Q: What does DFT-PBEsol give for Cs2AsCl5 (I4mm) (on the lattice of Fr2AsCl5)?
A: The static εr is 7.5.